DFT-PBEsol run on ordered NaIn₀.₅Ga₀.₅Se₂ [I-4, #82] finished: static dielectric constant = 9
TM run on FeRb₂Br₅ [I4mm, #107] (remark: not the ground state; doubtful) finished: conduction-band effective mass = 3.79 mₑ
r²SCAN+D3(BJ) run on Al₂SeSCl₂ [Pm, #6], uniaxial strain ε = -2.4% along [010] finished: hole effective mass mh* harmonically averaged over directions = 0.704 mₑ, median optical transition energy = 8.121 eV, strain energy = 3.854 meV atom⁻¹, applied uniaxial stress (σ > 0 for tension) = -2.065 GPa
hybrid DFT (HSE06) run on VPtGa [Cmcm], -4.5% uniaxial strain along [010] finished: average volume per atom = 15 Å³ per atom